Calculated properties

r2SCAN with spin–orbit coupling gives C3H8ON2 in No. 18 a spin-splitting energy ΔE (VB) of 0.00 meV and a spin-orbit-induced spin splitting in the conduction band of 0.00 meV.
r2SCAN with spin–orbit coupling predicts that BaTi(AsO4)2 in C2/m has a spin-splitting energy ΔE (VB) of 0.00 meV, an α (VB spin splitting) of 0.00 eV Å, a spin-orbit-induced spin splitting in the conduction band of 0.00 meV and a conduction-band spin-splitting constant α of 0.00 eV Å.
r2SCAN with spin–orbit coupling gives ZrGaBr5 in No. 15 a spin-splitting energy ΔE (VB) of 0.00 meV, an α (VB spin splitting) of 0.00 eV Å, a spin-orbit-induced spin splitting in the conduction band of 0.00 meV and a conduction-band spin-splitting constant α of 0.00 eV Å.
r2SCAN with spin–orbit coupling gives Rb2SeS2 in No. 36 a spin-splitting energy ΔE (VB) of 4 meV, a spin-orbit-induced spin splitting in the conduction band of 0.00 meV and a conduction-band spin-splitting constant α of 0.16 eV Å.
r2SCAN with spin–orbit coupling predicts that Rb2Al2O9P2 in No. 2 has a spin-splitting energy ΔE (VB) of 0.00 meV, an α (VB spin splitting) of 0.00 eV Å, a spin-orbit-induced spin splitting in the conduction band of 0.00 meV and a conduction-band spin-splitting constant α of 0.00 eV Å.
r2SCAN with spin–orbit coupling gives ordered Zr0.5Ti0.5O2 in No. 65 a spin-splitting energy ΔE (VB) of 0.00 meV, an α (VB spin splitting) of 0.00 eV Å, a spin-orbit-induced spin splitting in the conduction band of 0.00 meV and a conduction-band spin-splitting constant α of 0.00 eV Å.
r2SCAN with spin–orbit coupling predicts that Na3CeF7 in Cm has a spin-splitting energy ΔE (VB) of 4 meV and a spin-orbit-induced spin splitting in the conduction band of 5 meV.
r2SCAN with spin–orbit coupling gives BiTaO4 in P-1 a spin-splitting energy ΔE (VB) of 0.00 meV, an α (VB spin splitting) of 0.00 eV Å, a spin-orbit-induced spin splitting in the conduction band of 0.00 meV and a conduction-band spin-splitting constant α of 0.00 eV Å.
r2SCAN with spin–orbit coupling predicts that PtFr2H2 in No. 139 has a spin-splitting energy ΔE (VB) of 0.00 meV, an α (VB spin splitting) of 0.00 eV Å, a spin-orbit-induced spin splitting in the conduction band of 0.00 meV and a conduction-band spin-splitting constant α of 0.00 eV Å.
r2SCAN with spin–orbit coupling gives MgBi4O9 in No. 13 a spin-splitting energy ΔE (VB) of 0.00 meV, an α (VB spin splitting) of 0.00 eV Å, a spin-orbit-induced spin splitting in the conduction band of 0.00 meV and a conduction-band spin-splitting constant α of 0.00 eV Å.
r2SCAN with spin–orbit coupling predicts that AgLuSe2 in No. 19 has a spin-splitting energy ΔE (VB) of 0.00 meV, an α (VB spin splitting) of 0.14 eV Å, a spin-orbit-induced spin splitting in the conduction band of 0.00 meV and a conduction-band spin-splitting constant α of 0.13 eV Å.
r2SCAN with spin–orbit coupling gives Al2CuAsSe2 in No. 119 a spin-splitting energy ΔE (VB) of 0.00 meV, an α (VB spin splitting) of 0.06 eV Å and a spin-orbit-induced spin splitting in the conduction band of 0.00 meV.
r2SCAN with spin–orbit coupling gives gamma-PdCl2 in P21/c a spin-splitting energy ΔE (VB) of 0.00 meV, an α (VB spin splitting) of 0.00 eV Å, a spin-orbit-induced spin splitting in the conduction band of 0.00 meV and a conduction-band spin-splitting constant α of 0.00 eV Å.
r2SCAN with spin–orbit coupling gives Rb3GeS3 in No. 12 a spin-splitting energy ΔE (VB) of 0.00 meV, an α (VB spin splitting) of 0.00 eV Å, a spin-orbit-induced spin splitting in the conduction band of 0.00 meV and a conduction-band spin-splitting constant α of 0.00 eV Å.
r2SCAN with spin–orbit coupling predicts that Rh2CoK3Se6 in No. 12 has a spin-splitting energy ΔE (VB) of 0.00 meV, an α (VB spin splitting) of 0.00 eV Å, a spin-orbit-induced spin splitting in the conduction band of 0.00 meV and a conduction-band spin-splitting constant α of 0.00 eV Å.
r2SCAN with spin–orbit coupling gives K2FrAt3 in No. 164 a spin-splitting energy ΔE (VB) of 0.00 meV, an α (VB spin splitting) of 0.00 eV Å, a spin-orbit-induced spin splitting in the conduction band of 0.00 meV and a conduction-band spin-splitting constant α of 0.00 eV Å.
r2SCAN with spin–orbit coupling gives C9H9F3N4O4 in No. 2 a spin-splitting energy ΔE (VB) of 0.00 meV, an α (VB spin splitting) of 0.00 eV Å, a spin-orbit-induced spin splitting in the conduction band of 0.00 meV and a conduction-band spin-splitting constant α of 0.00 eV Å.
r2SCAN with spin–orbit coupling gives ScKO2 in No. 194 a spin-splitting energy ΔE (VB) of 0.00 meV, an α (VB spin splitting) of 0.00 eV Å, a spin-orbit-induced spin splitting in the conduction band of 0.00 meV and a conduction-band spin-splitting constant α of 0.00 eV Å.
r2SCAN with spin–orbit coupling predicts that C17H16N2S in No. 2 has a spin-splitting energy ΔE (VB) of 0.00 meV, an α (VB spin splitting) of 0.00 eV Å, a spin-orbit-induced spin splitting in the conduction band of 0.00 meV and a conduction-band spin-splitting constant α of 0.00 eV Å.
r2SCAN with spin–orbit coupling gives PbSnP2O8 in No. 14 a spin-splitting energy ΔE (VB) of 0.00 meV, an α (VB spin splitting) of 0.00 eV Å, a spin-orbit-induced spin splitting in the conduction band of 0.00 meV and a conduction-band spin-splitting constant α of 0.00 eV Å.
r2SCAN with spin–orbit coupling predicts that Na2Ca2US6 in C2/m has a spin-splitting energy ΔE (VB) of 0.00 meV, an α (VB spin splitting) of 0.00 eV Å, a spin-orbit-induced spin splitting in the conduction band of 0.00 meV and a conduction-band spin-splitting constant α of 0.00 eV Å.
r2SCAN with spin–orbit coupling gives SrGaO4B in No. 56 a spin-splitting energy ΔE (VB) of 0.00 meV, an α (VB spin splitting) of 0.00 eV Å, a spin-orbit-induced spin splitting in the conduction band of 0.00 meV and a conduction-band spin-splitting constant α of 0.00 eV Å.
r2SCAN with spin–orbit coupling predicts that Ag3Br5 in No. 2 has a spin-splitting energy ΔE (VB) of 0.00 meV, an α (VB spin splitting) of 0.00 eV Å, a spin-orbit-induced spin splitting in the conduction band of 0.00 meV and a conduction-band spin-splitting constant α of 0.00 eV Å.
r2SCAN with spin–orbit coupling predicts that KTe3O6F in No. 148 has a spin-splitting energy ΔE (VB) of 0.00 meV, an α (VB spin splitting) of 0.00 eV Å, a spin-orbit-induced spin splitting in the conduction band of 0.00 meV and a conduction-band spin-splitting constant α of 0.00 eV Å.
r2SCAN with spin–orbit coupling predicts that Sc2Y4C3S3 in No. 15 has a spin-splitting energy ΔE (VB) of 0.00 meV, an α (VB spin splitting) of 0.00 eV Å, a spin-orbit-induced spin splitting in the conduction band of 0.00 meV and a conduction-band spin-splitting constant α of 0.00 eV Å.
r2SCAN with spin–orbit coupling predicts that Co2Ge3Se3 in R-3 has a spin-splitting energy ΔE (VB) of 0.00 meV, an α (VB spin splitting) of 0.00 eV Å, a spin-orbit-induced spin splitting in the conduction band of 0.00 meV and a conduction-band spin-splitting constant α of 0.00 eV Å.
r2SCAN with spin–orbit coupling predicts that Ta9O25As in No. 82 has a spin-splitting energy ΔE (VB) of 3 meV and a spin-orbit-induced spin splitting in the conduction band of 0.00 meV.
r2SCAN with spin–orbit coupling gives ThH2Br2 in No. 166 a spin-splitting energy ΔE (VB) of 0.00 meV, an α (VB spin splitting) of 0.00 eV Å, a spin-orbit-induced spin splitting in the conduction band of 0.00 meV and a conduction-band spin-splitting constant α of 0.00 eV Å.
r2SCAN with spin–orbit coupling predicts that Rb2Hg(CO3)2 in C2/m has a spin-splitting energy ΔE (VB) of 0.00 meV, an α (VB spin splitting) of 0.00 eV Å, a spin-orbit-induced spin splitting in the conduction band of 0.00 meV and a conduction-band spin-splitting constant α of 0.00 eV Å.
r2SCAN with spin–orbit coupling predicts that InSiTe in R-3m has a spin-splitting energy ΔE (VB) of 0.00 meV, an α (VB spin splitting) of 0.00 eV Å, a spin-orbit-induced spin splitting in the conduction band of 0.00 meV and a conduction-band spin-splitting constant α of 0.00 eV Å.
r2SCAN with spin–orbit coupling predicts that BiCsO2 in No. 15 has a spin-splitting energy ΔE (VB) of 0.00 meV, an α (VB spin splitting) of 0.00 eV Å, a spin-orbit-induced spin splitting in the conduction band of 0.00 meV and a conduction-band spin-splitting constant α of 0.00 eV Å.
r2SCAN with spin–orbit coupling gives W2AlNaO8 in No. 15 a spin-splitting energy ΔE (VB) of 0.00 meV, an α (VB spin splitting) of 0.00 eV Å, a spin-orbit-induced spin splitting in the conduction band of 0.00 meV and a conduction-band spin-splitting constant α of 0.00 eV Å.